Relaxed structures from a DFT study of these cases:
- an As dangling bond (backed by three Ga) with added F near the interface of HfO2 on GaAs(110)
- an As dangling bond (backed by three Ga) near the interface of HfO2 on GaAs(110)

They can include metastable forms and reference structures, such as a clean host or a free molecule. Learned potentials proposed many of the starting structures, and made any amorphous part.

A periodic cell (As48FGa48H4Hf39O78, charge -1), relaxed in r2SCAN:
218
Lattice="11.3358 0 0 0 12.0234 0 -0.0142 0.5917 27.5038" pbc="T T T"
Ga 8.232 2.276 0.118
As 1.26 0.113 0.301
As 6.91 4.378 0.281
Ga 2.848 2.054 0.425
As 1.331 4.047 0.423
Ga 8.708 10.388 0.489
Ga 8.505 6.176 0.624
As 7.347 8.334 0.647
Ga 2.675 10.162 0.572
As 1.304 8.088 0.711
Ga 2.636 6.033 0.799
Ga 5.873 0.195 2.211
As 9.828 2.184 2.199
Ga 0.037 0.237 2.412
As 4.31 2.124 2.4
Ga 5.67 4.181 2.415
As 4.324 10.252 2.359
Ga 11.315 4.099 2.458
As 9.957 6.149 2.549
As 4.329 6.214 2.499
Ga 5.708 8.247 2.505
As 9.973 10.261 2.557
Ga 11.26 8.206 2.695
Ga 8.512 2.154 4.308
As 1.447 0.22 4.434
As 7.068 0.179 4.372
Ga 2.925 2.183 4.427
As 1.466 4.169 4.404
As 7.094 4.16 4.414
Ga 2.876 10.233 4.389
Ga 2.868 6.194 4.492
Ga 8.489 6.163 4.503
As 1.469 8.208 4.548
As 7.118 8.198 4.492
Ga 8.494 10.238 4.505
As 9.939 2.203 6.329
Ga 5.657 0.18 6.447
As 4.279 2.213 6.434
Ga 0.046 4.188 6.416
Ga 5.689 4.189 6.437
As 4.261 10.178 6.389
Ga 0.004 0.194 6.455
As 4.28 6.19 6.497
As 9.94 6.185 6.47
Ga 0.034 8.189 6.545
Ga 5.678 8.2 6.471
As 9.956 10.188 6.476
Ga 8.549 2.193 8.363
As 1.483 4.161 8.389
As 7.199 12.19 8.367
As 1.354 0.185 8.495
Ga 2.904 2.092 8.482
As 7.091 4.177 8.456
Ga 2.839 6.194 8.506
Ga 8.502 6.192 8.468
As 1.474 8.218 8.513
As 7.094 8.215 8.483
Ga 8.578 10.186 8.508
Ga 2.9 10.298 8.461
F 4.294 12.194 8.49
Ga 5.535 12.19 10.181
As 9.975 2.221 10.366
Ga 0.076 4.205 10.362
Ga 5.637 4.194 10.465
As 4.26 6.206 10.531
As 9.937 6.176 10.458
Ga 0.069 8.142 10.52
Ga 5.653 8.217 10.486
As 10 10.148 10.537
As 4.185 10.151 10.541
Ga -0.002 12.211 10.548
As 4.229 2.217 10.55
As 7.231 12.174 12.144
Ga 8.471 2.24 12.27
As 1.509 4.178 12.354
Ga 8.4 6.213 12.371
As 7.048 4.194 12.455
As 7.04 8.225 12.481
Ga 2.734 10.188 12.533
Ga 8.549 10.153 12.511
Ga 2.904 2.151 12.619
As 1.45 8.102 12.585
As 1.376 12.23 12.641
Ga 2.973 6.14 12.664
Ga 5.69 12.101 13.922
As 10.01 2.324 14.22
Ga 11.313 4.487 14.17
As 9.673 6.24 14.43
Ga 11.179 8.191 14.423
As 4.163 10.232 14.442
Ga 5.701 4.161 14.528
Ga 5.657 8.247 14.527
As 4.354 2.062 14.593
Ga 11.143 12.221 14.62
As 9.804 10.191 14.695
As 4.303 6.182 14.776
H 8.964 2.361 15.315
O 1.156 5.028 15.453
O 6.507 11.693 15.595
H 6.597 8.476 15.754
O 7.037 4.134 15.965
O 0.421 8.015 16.326
O 0.101 0.725 16.52
Hf 4.388 11.946 16.613
Hf 8.341 5.618 16.736
Hf 1.58 6.257 16.821
O 8.676 7.913 17.221
O 9.085 3.828 17.314
Hf 10.258 9.081 17.323
O 6.547 6.313 17.438
Hf 7.248 11.619 17.381
O 3.102 1.2 17.486
O 5.878 1.206 17.474
O 2.748 10.765 17.485
Hf 10.411 2.337 17.63
Hf 6.944 2.877 17.624
O 3.251 7.504 17.637
O 8.553 1.319 17.702
O 2.906 4.929 17.719
O 5.396 10.525 17.782
O 8.994 10.668 17.826
O 5.112 3.793 17.86
Hf 4.651 5.959 18.005
O 0.261 5.548 18.064
Hf 1.314 12.202 18.062
O 1.099 2.483 18.206
Hf 3.23 3.034 18.385
Hf 3.724 9.312 18.474
O 8.734 5.965 18.747
O 0.088 10.436 18.675
Hf 7.441 7.586 18.927
O 10.83 0.955 19.136
O 10.646 7.955 19.058
O 5.296 7.776 19.234
O 7.264 11.811 19.495
Hf 10.563 5.95 19.646
Hf 9.338 11.718 19.6
O 7.175 3.238 19.662
O 10.437 3.483 19.683
O 2.17 9.082 19.863
O 7.708 9.289 19.893
O 1.945 0.684 19.993
O 4.363 2.151 20.047
O 4.931 5.243 19.984
O 2.276 3.757 20.058
O 4.217 10.383 20.219
Hf 0.735 2.425 20.434
Hf 0.179 9.172 20.37
Hf 6.293 10.495 20.646
O 7.268 6.832 20.828
Hf 8.797 3.409 20.932
O 8.944 1.269 20.977
Hf 5.547 3.466 20.97
O 0.687 6.397 21.048
O 10.145 10.62 21.086
Hf 3.506 0.599 21.243
O 9.425 5.3 21.237
Hf 5.277 6.81 21.26
O 3.303 7.077 21.45
Hf 2.283 5.176 21.56
O 5.437 12.113 21.623
O 10.06 8.051 21.684
Hf 3.139 9.174 21.74
O 5.306 8.839 21.879
O 0.177 1.292 22.086
O 0.904 3.709 22.114
O 7.235 4.347 22.123
O 4.123 4.287 22.249
O 1.154 8.931 22.234
O 7.551 10.867 22.343
O 2.907 1.876 22.587
Hf 8.193 6.273 22.583
O 3.067 11.067 22.572
O 5.947 2.323 22.711
Hf 9.211 9.586 22.74
Hf 9.681 0.9 22.864
O 9.341 3 22.857
Hf 0.217 7.258 23.065
O 5.886 6.513 23.182
O 7.756 8.277 23.341
O 1.796 5.9 23.383
Hf 6.274 12.279 23.412
O 10.008 6.064 23.622
Hf 0.953 2.43 23.746
O 10.046 11.15 23.801
Hf 5.814 8.655 23.916
O 3.548 8.82 23.938
Hf 4.239 3.049 23.966
Hf 7.617 3.191 24.013
O 7.928 1.145 24.051
O 10.27 8.61 24.183
O 5.551 10.608 24.305
O 4.604 0.964 24.494
O 7.827 5.335 24.485
O 10.724 1.457 24.616
Hf 3.422 11.396 24.56
O 1.732 12.458 24.667
O 2.436 3.227 24.831
O 4.023 5.048 24.794
O 0.194 4.231 24.89
O 5.938 3.537 25.017
Hf 5.835 5.688 25.206
O 0.897 7.285 25.166
Hf 2.047 5.261 25.293
O 0.977 9.888 25.322
Hf 9.831 5.098 25.384
Hf 11.318 11.682 25.404
O 5.7 7.627 25.567
Hf 2.565 8.546 25.668
O 8.832 3.38 25.783
Hf 10.746 8.587 26.09
O 3.435 10.322 26.306
O 3.128 6.778 26.42
O 9.751 6.799 26.564
O 10.026 10.441 26.6
H 3.883 2.627 26.766
H 6.43 8.912 26.957
As 7.051 0.715 27.495

A periodic cell (As48FGa48H4Hf39O78, net moment 1 μB), relaxed in r2SCAN:
218
Lattice="11.3358 0 0 0 12.0234 0 -0.0142 0.5917 27.5038" pbc="T T T"
Ga 8.217 2.27 0.095
As 1.253 0.11 0.294
As 6.902 4.373 0.27
Ga 2.835 2.05 0.427
As 1.325 4.042 0.423
Ga 8.695 10.38 0.47
Ga 8.502 6.165 0.616
As 7.34 8.324 0.64
Ga 2.66 10.154 0.566
As 1.294 8.082 0.709
Ga 2.628 6.029 0.79
Ga 5.853 0.192 2.18
As 9.818 2.183 2.185
Ga 0.024 0.236 2.393
As 4.301 2.124 2.407
Ga 11.312 4.089 2.449
Ga 5.666 4.176 2.392
As 4.314 10.249 2.36
As 9.952 6.145 2.548
As 4.324 6.211 2.489
Ga 5.703 8.244 2.491
As 9.962 10.261 2.543
Ga 11.251 8.206 2.682
As 7.085 0.18 4.328
Ga 8.536 2.16 4.306
As 1.435 0.223 4.418
Ga 2.927 2.167 4.441
As 1.467 4.161 4.4
As 7.085 4.154 4.392
Ga 2.871 10.246 4.389
Ga 2.856 6.195 4.469
Ga 8.479 6.16 4.493
As 1.469 8.22 4.532
As 7.108 8.204 4.485
Ga 8.502 10.227 4.495
Ga 5.694 0.166 6.348
Ga 0.013 0.203 6.439
As 9.908 2.193 6.357
Ga 0.025 4.166 6.385
Ga 5.683 4.192 6.404
As 9.953 6.195 6.446
As 4.251 10.212 6.415
As 4.283 2.179 6.469
As 4.271 6.206 6.467
Ga 0.035 8.197 6.513
Ga 5.683 8.211 6.468
As 9.954 10.205 6.473
As 7.125 12.166 8.315
Ga 8.473 2.199 8.431
As 1.466 4.207 8.364
As 7.092 4.252 8.378
Ga 8.524 6.214 8.437
Ga 2.836 2.163 8.464
Ga 2.892 6.192 8.505
As 1.447 8.189 8.507
As 7.096 8.22 8.471
Ga 2.855 10.201 8.451
Ga 8.553 10.185 8.488
As 1.415 12.195 8.467
As 10.058 2.205 10.326
Ga 5.74 12.227 10.343
F 7.142 2.231 10.399
Ga 5.713 4.083 10.436
Ga 0.105 4.2 10.371
As 9.927 6.165 10.449
As 4.198 2.145 10.475
As 4.296 6.179 10.514
Ga 0.049 8.13 10.529
Ga 5.642 8.222 10.458
As 4.225 10.236 10.462
As 9.993 10.168 10.511
Ga 0.062 12.193 10.543
Ga 8.372 2.252 12.083
As 7.289 12.094 12.25
As 1.53 4.179 12.348
Ga 8.403 6.212 12.385
As 7.024 4.243 12.496
As 7.027 8.215 12.462
Ga 8.592 10.07 12.537
Ga 2.76 10.189 12.477
Ga 2.902 2.123 12.579
Ga 2.993 6.136 12.632
As 1.462 8.109 12.556
As 1.38 12.214 12.645
Ga 5.667 12.042 13.942
As 9.985 2.329 14.168
Ga 11.323 4.442 14.18
As 9.699 6.232 14.421
Ga 11.206 8.176 14.426
As 4.135 10.194 14.428
As 4.365 2.047 14.544
Ga 5.687 4.166 14.548
Ga 5.652 8.228 14.521
Ga 11.121 12.248 14.62
As 9.832 10.18 14.682
As 4.28 6.186 14.755
H 8.988 2.378 15.308
O 1.172 5.036 15.433
O 6.476 11.659 15.611
H 6.602 8.463 15.736
O 7.023 4.138 15.967
O 0.427 8.018 16.322
O 0.095 0.703 16.511
Hf 4.382 11.928 16.622
Hf 8.337 5.621 16.736
Hf 1.579 6.251 16.821
O 8.673 7.901 17.212
O 9.071 3.827 17.311
Hf 10.255 9.068 17.328
O 6.537 6.313 17.433
Hf 7.247 11.621 17.389
O 3.095 1.197 17.462
O 5.865 1.202 17.467
O 2.744 10.756 17.483
Hf 10.403 2.333 17.605
Hf 6.938 2.873 17.62
O 3.25 7.493 17.634
O 8.541 1.316 17.677
O 2.902 4.923 17.712
O 5.385 10.518 17.796
O 8.992 10.662 17.809
O 5.103 3.788 17.855
O 0.244 5.538 18.042
Hf 4.649 5.949 18.017
Hf 1.308 12.196 18.055
O 1.09 2.477 18.189
Hf 3.22 3.026 18.38
Hf 3.714 9.299 18.48
O 8.725 5.96 18.745
O 0.074 10.431 18.68
Hf 7.434 7.582 18.928
O 10.82 0.953 19.117
O 10.642 7.943 19.052
O 5.289 7.773 19.237
O 7.268 11.805 19.491
Hf 10.558 5.931 19.638
Hf 9.346 11.704 19.596
O 7.167 3.228 19.657
O 10.431 3.484 19.674
O 2.161 9.071 19.862
O 7.707 9.287 19.885
O 1.94 0.684 19.982
O 4.353 2.145 20.04
O 2.262 3.753 20.048
O 4.925 5.238 19.983
O 4.204 10.377 20.223
Hf 0.724 2.421 20.426
Hf 0.172 9.158 20.372
Hf 6.285 10.489 20.639
O 7.26 6.829 20.826
Hf 8.79 3.401 20.924
O 8.946 1.26 20.966
Hf 5.539 3.457 20.965
O 0.679 6.392 21.039
O 10.142 10.611 21.087
Hf 3.497 0.591 21.239
O 9.418 5.292 21.231
Hf 5.27 6.806 21.261
O 3.297 7.071 21.449
Hf 2.275 5.168 21.553
O 5.432 12.11 21.612
O 10.052 8.043 21.681
Hf 3.132 9.168 21.742
O 5.301 8.834 21.877
O 0.173 1.285 22.079
O 0.898 3.702 22.109
O 7.227 4.34 22.115
O 4.114 4.279 22.243
O 1.147 8.924 22.235
O 7.539 10.856 22.337
O 2.901 1.868 22.585
Hf 8.188 6.265 22.577
O 3.062 11.063 22.573
O 5.941 2.317 22.706
Hf 9.202 9.579 22.736
Hf 9.676 0.896 22.857
O 9.332 2.993 22.85
Hf 0.209 7.249 23.06
O 5.879 6.506 23.18
O 7.751 8.269 23.339
O 1.788 5.893 23.377
Hf 6.268 12.272 23.404
O 10.002 6.055 23.617
Hf 0.951 2.422 23.74
O 10.038 11.144 23.797
Hf 5.812 8.652 23.913
O 3.543 8.814 23.936
O 7.921 1.138 24.044
Hf 4.231 3.043 23.959
Hf 7.605 3.184 24
O 10.261 8.602 24.179
O 5.545 10.604 24.306
O 4.6 0.96 24.492
O 7.821 5.325 24.479
O 10.719 1.451 24.608
Hf 3.42 11.392 24.559
O 1.726 12.448 24.668
O 2.431 3.217 24.834
O 4.014 5.044 24.785
O 0.189 4.223 24.888
O 5.929 3.532 25.013
Hf 5.826 5.684 25.191
O 0.889 7.278 25.164
Hf 2.039 5.254 25.283
O 0.967 9.878 25.324
Hf 9.823 5.089 25.376
Hf 11.308 11.675 25.393
O 5.693 7.622 25.563
Hf 2.559 8.54 25.658
O 8.824 3.371 25.779
Hf 10.737 8.578 26.081
O 3.424 10.314 26.309
O 3.119 6.773 26.418
O 9.744 6.788 26.563
O 10.014 10.434 26.597
H 3.885 2.622 26.786
H 6.419 8.889 26.953
As 7.037 0.709 27.48

A periodic cell (As48FGa48H4Hf39O78, charge -1), relaxed in r2SCAN:
218
Lattice="11.3358 0 0 0 12.0234 0 -0.0142 0.5917 27.5038" pbc="T T T"
Ga 8.225 2.284 0.108
As 1.258 0.122 0.291
As 6.906 4.387 0.275
Ga 2.844 2.065 0.428
As 1.333 4.06 0.422
Ga 8.703 10.396 0.481
Ga 8.505 6.182 0.624
As 7.348 8.341 0.643
Ga 2.67 10.169 0.571
As 1.299 8.095 0.706
Ga 2.64 6.045 0.795
Ga 5.864 0.204 2.188
As 9.829 2.203 2.181
Ga 0.03 0.252 2.397
As 4.311 2.136 2.404
Ga 5.669 4.193 2.41
As 4.319 10.264 2.362
Ga 11.32 4.115 2.456
As 4.34 6.235 2.488
Ga 5.716 8.269 2.506
As 9.971 10.273 2.548
As 9.951 6.163 2.556
Ga 11.262 8.22 2.694
As 7.086 0.197 4.336
Ga 8.524 2.183 4.293
As 1.447 0.235 4.412
Ga 2.936 2.182 4.442
As 1.503 4.194 4.383
As 7.083 4.171 4.416
Ga 2.892 10.266 4.415
Ga 2.886 6.226 4.482
Ga 8.471 6.184 4.507
As 1.482 8.235 4.541
As 7.103 8.226 4.508
Ga 8.506 10.248 4.504
As 10.001 2.243 6.278
Ga 0.035 0.209 6.444
Ga 5.743 0.208 6.407
Ga 0.073 4.229 6.368
Ga 5.683 4.198 6.45
As 4.243 10.259 6.446
As 4.284 2.189 6.47
As 4.291 6.221 6.49
As 9.938 6.201 6.46
Ga 0.019 8.208 6.516
Ga 5.675 8.264 6.515
As 9.961 10.219 6.477
As 7.276 0.363 8.313
Ga 8.631 2.322 8.297
As 1.46 4.198 8.384
As 7.108 4.231 8.441
As 1.405 0.183 8.489
Ga 2.841 2.17 8.468
Ga 2.863 6.2 8.503
Ga 8.496 6.247 8.46
As 1.429 8.182 8.508
As 7.1 8.248 8.509
Ga 2.838 10.204 8.52
Ga 8.526 10.274 8.479
F 5.635 10.527 8.771
Ga 5.655 11.998 10.167
As 9.994 2.229 10.336
As 4.263 2.066 10.447
Ga 5.608 4.126 10.416
Ga 0.076 4.214 10.385
As 4.259 6.177 10.529
As 9.921 6.172 10.454
Ga 0.034 8.145 10.532
Ga 5.572 8.268 10.479
As 9.987 10.167 10.504
Ga 0.012 12.212 10.542
As 4.005 10.164 10.671
As 7.219 12.124 12.136
Ga 8.449 2.221 12.206
Ga 8.351 6.191 12.343
As 1.525 4.139 12.351
As 7.008 4.159 12.418
Ga 2.918 2.085 12.548
As 7.002 8.213 12.463
Ga 8.55 10.111 12.49
As 1.386 8.052 12.614
Ga 2.599 10.158 12.631
Ga 2.957 6.118 12.655
As 1.314 12.233 12.678
Ga 5.653 12.057 13.906
Ga 11.288 4.447 14.147
As 9.936 2.309 14.2
As 9.625 6.191 14.407
Ga 11.113 8.143 14.428
Ga 5.68 4.132 14.508
Ga 5.638 8.229 14.524
As 4.125 10.204 14.466
As 4.336 2.032 14.553
Ga 11.074 12.224 14.636
As 9.764 10.17 14.69
As 4.288 6.159 14.766
H 8.859 2.411 15.257
O 1.101 5.001 15.454
O 6.487 11.672 15.579
H 6.573 8.463 15.754
O 7.009 4.118 15.955
O 0.381 7.988 16.322
O 0.067 0.726 16.521
Hf 4.363 11.934 16.609
Hf 8.312 5.604 16.727
Hf 1.551 6.237 16.809
O 8.651 7.901 17.21
O 9.059 3.819 17.305
Hf 10.23 9.071 17.316
O 6.521 6.301 17.431
Hf 7.226 11.608 17.366
O 3.075 1.198 17.468
O 5.858 1.196 17.455
O 2.726 10.762 17.486
Hf 10.387 2.333 17.634
Hf 6.92 2.866 17.616
O 3.224 7.493 17.626
O 8.532 1.31 17.696
O 2.883 4.915 17.702
O 5.376 10.519 17.78
O 8.973 10.662 17.82
O 5.089 3.782 17.854
Hf 4.625 5.95 17.995
O 0.248 5.539 18.071
Hf 1.29 12.198 18.058
O 1.076 2.476 18.204
Hf 3.207 3.025 18.379
Hf 3.701 9.3 18.466
O 8.712 5.957 18.738
O 0.071 10.429 18.664
Hf 7.416 7.578 18.917
O 10.808 0.948 19.137
O 10.618 7.952 19.053
O 5.271 7.769 19.224
O 7.241 11.808 19.484
Hf 10.54 5.95 19.642
Hf 9.311 11.715 19.594
O 7.154 3.232 19.655
O 10.414 3.475 19.677
O 2.149 9.072 19.855
O 7.682 9.284 19.877
O 1.926 0.681 19.985
O 4.343 2.145 20.039
O 4.908 5.239 19.975
O 2.255 3.754 20.052
O 4.194 10.376 20.212
Hf 0.715 2.423 20.43
Hf 0.159 9.169 20.361
Hf 6.27 10.49 20.633
O 7.247 6.829 20.82
Hf 8.774 3.406 20.926
O 8.921 1.266 20.973
Hf 5.526 3.462 20.96
O 0.667 6.398 21.043
O 10.124 10.616 21.077
Hf 3.485 0.597 21.239
O 9.406 5.297 21.231
Hf 5.256 6.804 21.253
O 3.284 7.075 21.445
Hf 2.261 5.174 21.552
O 5.417 12.11 21.612
O 10.04 8.049 21.68
Hf 3.121 9.171 21.733
O 5.288 8.835 21.869
O 0.161 1.29 22.082
O 0.883 3.709 22.109
O 7.214 4.346 22.116
O 4.105 4.289 22.241
O 1.135 8.933 22.226
O 7.531 10.863 22.331
O 2.889 1.877 22.58
Hf 8.175 6.274 22.575
O 3.049 11.065 22.567
O 5.928 2.322 22.702
Hf 9.194 9.586 22.734
Hf 9.664 0.902 22.859
O 9.323 3.001 22.85
Hf 0.202 7.259 23.06
O 5.868 6.513 23.175
O 7.74 8.277 23.333
O 1.778 5.898 23.376
Hf 6.258 12.279 23.4
O 9.992 6.065 23.615
Hf 0.938 2.432 23.743
O 10.03 11.152 23.794
Hf 5.798 8.656 23.907
O 3.534 8.818 23.931
O 7.91 1.146 24.042
Hf 4.223 3.051 23.958
Hf 7.6 3.192 24.006
O 10.255 8.612 24.179
O 5.534 10.61 24.295
O 4.589 0.966 24.486
O 7.811 5.338 24.477
O 10.708 1.46 24.611
Hf 3.407 11.398 24.554
O 1.718 12.463 24.659
O 2.422 3.228 24.827
O 4.009 5.051 24.785
O 0.18 4.235 24.891
O 5.921 3.539 25.011
Hf 5.821 5.692 25.199
O 0.887 7.29 25.161
Hf 2.035 5.265 25.287
O 0.967 9.892 25.313
Hf 9.815 5.102 25.376
Hf 11.305 11.685 25.396
O 5.692 7.632 25.56
Hf 2.556 8.55 25.662
O 8.818 3.383 25.772
Hf 10.737 8.59 26.083
O 3.425 10.326 26.301
O 3.122 6.783 26.412
O 9.745 6.801 26.56
O 10.02 10.445 26.594
H 3.881 2.64 26.772
H 6.426 8.915 26.956
As 7.048 0.723 27.481

A periodic cell (As48FGa48H4Hf39O78, charge +1), relaxed in HSE06:
218
Lattice="11.3358 0 0 0 12.0234 0 -0.0142 0.5917 27.5038" pbc="T T T"
Ga 8.19 2.268 0.086
As 1.22 0.106 0.302
As 6.878 4.366 0.282
Ga 2.789 2.052 0.419
As 1.289 4.042 0.428
Ga 8.675 10.368 0.458
Ga 8.48 6.159 0.618
As 7.311 8.313 0.644
Ga 2.62 10.145 0.557
As 1.262 8.073 0.718
Ga 2.6 6.025 0.792
Ga 5.798 0.182 2.037
As 9.789 2.174 2.198
As 4.276 10.238 2.346
Ga 11.324 0.229 2.397
As 4.268 2.116 2.392
Ga 11.278 4.088 2.449
Ga 5.631 4.171 2.395
As 4.291 6.204 2.503
Ga 5.67 8.238 2.485
As 9.925 6.136 2.553
As 9.931 10.251 2.555
Ga 11.218 8.195 2.687
As 7.048 0.165 4.148
Ga 8.478 2.161 4.296
As 1.402 0.21 4.427
Ga 2.871 2.177 4.413
As 1.427 4.161 4.408
As 7.062 4.154 4.403
Ga 2.81 10.215 4.363
Ga 2.845 6.185 4.496
Ga 8.463 6.155 4.5
As 1.426 8.193 4.549
As 7.088 8.193 4.478
Ga 8.459 10.221 4.501
Ga 5.405 0.178 5.913
As 9.883 2.158 6.365
Ga -0.001 4.162 6.404
Ga 5.708 4.174 6.436
As 4.198 10.166 6.402
Ga 0.004 0.186 6.462
As 4.233 2.208 6.459
As 4.297 6.186 6.49
As 9.923 6.179 6.466
Ga 5.696 8.21 6.467
Ga 11.327 8.203 6.538
As 9.901 10.217 6.516
F 6.952 12.073 7.107
As 1.468 4.198 8.373
Ga 2.813 10.217 8.447
Ga 2.823 2.16 8.476
Ga 8.644 2.29 8.491
As 7.094 4.183 8.47
Ga 2.892 6.192 8.497
Ga 8.524 6.191 8.475
As 1.455 8.172 8.508
As 7.104 8.21 8.49
As 1.397 12.204 8.499
Ga 8.692 10.07 8.654
As 7.421 12.183 8.949
As 10.096 2.258 10.43
Ga 0.151 4.251 10.406
Ga 5.505 12.186 10.449
As 4.203 2.203 10.5
Ga 5.647 4.195 10.464
As 4.264 6.211 10.544
As 9.962 6.177 10.464
Ga 5.668 8.222 10.475
As 4.16 10.168 10.486
Ga 0.149 8.091 10.582
As 10.13 10.108 10.611
Ga 0.075 12.211 10.592
As 7.369 12.193 12.134
Ga 8.541 2.321 12.286
As 1.569 4.2 12.378
Ga 8.418 6.219 12.37
As 7.049 4.207 12.45
As 7.052 8.232 12.463
Ga 8.618 10.1 12.529
Ga 2.744 10.2 12.546
Ga 2.912 2.145 12.627
As 1.504 8.091 12.631
Ga 3.031 6.147 12.718
As 1.393 12.234 12.689
Ga 5.751 12.098 13.905
As 10.042 2.364 14.233
Ga 0.013 4.53 14.178
As 9.68 6.255 14.425
Ga 11.194 8.201 14.447
As 4.235 10.244 14.399
As 4.423 2.046 14.536
Ga 5.702 8.248 14.532
Ga 5.732 4.169 14.552
As 9.811 10.203 14.697
Ga 11.128 12.246 14.659
As 4.36 6.189 14.793
H 9.002 2.425 15.332
O 1.193 5.104 15.434
O 6.547 11.717 15.57
H 6.676 8.489 15.73
O 7.04 4.13 15.973
O 0.408 8.042 16.329
O 0.082 0.747 16.523
Hf 4.373 11.969 16.615
Hf 8.335 5.633 16.76
Hf 1.563 6.281 16.861
O 8.667 7.899 17.226
O 9.053 3.83 17.338
O 3.077 1.231 17.446
O 6.538 6.31 17.444
Hf 10.24 9.079 17.351
Hf 7.234 11.618 17.38
O 5.861 1.202 17.461
O 2.746 10.79 17.474
Hf 6.927 2.877 17.638
O 3.238 7.512 17.634
O 8.536 1.321 17.715
Hf 10.389 2.354 17.673
O 2.89 4.942 17.728
O 5.375 10.532 17.738
O 8.976 10.666 17.82
O 5.092 3.797 17.855
Hf 4.64 5.958 18.015
O 0.216 5.554 18.052
Hf 1.302 12.221 18.066
O 1.082 2.484 18.215
Hf 3.208 3.044 18.396
Hf 3.708 9.325 18.472
O 0.067 10.444 18.673
O 8.718 5.972 18.759
Hf 7.42 7.585 18.94
O 10.822 0.956 19.143
O 10.645 7.96 19.064
O 5.277 7.768 19.23
O 7.248 11.799 19.489
Hf 9.32 11.727 19.599
O 7.153 3.233 19.67
O 10.421 3.477 19.687
Hf 10.547 5.953 19.659
O 2.157 9.106 19.862
O 7.681 9.287 19.893
O 1.944 0.7 19.985
O 4.342 2.16 20.046
O 4.913 5.243 19.988
O 2.251 3.766 20.061
O 4.222 10.376 20.207
Hf 0.724 2.425 20.447
Hf 0.164 9.188 20.378
Hf 6.284 10.496 20.663
O 7.242 6.831 20.832
Hf 8.775 3.409 20.936
O 8.932 1.269 20.978
Hf 5.526 3.469 20.978
O 0.669 6.383 21.054
O 10.119 10.622 21.082
Hf 3.497 0.607 21.249
O 9.399 5.3 21.235
Hf 5.254 6.815 21.257
O 3.285 7.079 21.449
Hf 2.268 5.17 21.572
O 5.423 12.118 21.626
O 10.057 8.062 21.677
Hf 3.121 9.175 21.738
O 5.281 8.838 21.884
O 0.159 1.296 22.091
O 0.9 3.701 22.125
O 7.213 4.34 22.122
O 1.141 8.928 22.228
O 4.106 4.284 22.254
O 7.526 10.861 22.354
O 2.889 1.875 22.595
Hf 8.165 6.268 22.587
O 3.054 11.071 22.559
O 5.924 2.325 22.723
Hf 9.191 9.586 22.736
Hf 9.662 0.908 22.87
O 9.311 3 22.859
Hf 0.192 7.256 23.057
O 5.868 6.517 23.18
O 7.738 8.275 23.334
O 1.777 5.91 23.387
Hf 6.253 12.28 23.42
O 9.979 6.069 23.621
Hf 0.947 2.415 23.75
O 10.022 11.151 23.797
Hf 5.8 8.657 23.914
O 3.522 8.85 23.948
O 7.908 1.149 24.046
Hf 4.217 3.043 23.971
Hf 7.587 3.19 24.008
O 10.247 8.608 24.175
O 5.53 10.608 24.31
O 4.58 0.955 24.491
O 7.804 5.326 24.482
O 10.712 1.45 24.614
Hf 3.41 11.377 24.552
O 1.71 12.431 24.674
O 2.417 3.222 24.843
O 3.996 5.045 24.793
O 0.177 4.234 24.894
O 5.913 3.544 25.02
Hf 5.805 5.688 25.189
O 0.865 7.282 25.169
Hf 2.019 5.255 25.284
O 0.94 9.87 25.342
Hf 9.811 5.097 25.374
Hf 11.292 11.67 25.393
O 5.68 7.626 25.56
Hf 2.533 8.541 25.663
O 8.809 3.387 25.792
Hf 10.715 8.573 26.077
O 3.393 10.315 26.313
O 3.089 6.774 26.427
O 9.715 6.787 26.57
O 9.992 10.428 26.599
H 3.86 2.612 26.792
H 6.396 8.849 26.954
As 7.034 0.695 27.394
